clean Mo(110) versus hydroxylated monoclinic ZrO$_2$(-111) with bridging OH at 4.5 per nm², initial uptake of MoOCl4 with no inhibitor, precursor partial pressure 10 Pa by transition-state theory on r²SCAN+rVV10 (no better than guessing on published processes) (remark: this method missed its lab check on sticking probabilities; first steps on ideal surfaces, not a film's selectivity; this approach missed its lab check on selectivity; uptake on Mo(110) may be too high) -> log10[uptake rate on Mo(110) / uptake rate on ZrO$_2$] at 250 °C 0.0, log10[uptake rate on Mo(110) / uptake rate on ZrO$_2$] at 400 °C 0.0, log10[uptake rate on Mo(110) / uptake rate on ZrO$_2$] at 550 °C 0.0